Calculated properties

AgScS2 [P-3m1]; r²SCAN; hole effective mass in the ab plane 0.44 m_0; c-axis hole mass mh,c 0.60 m_0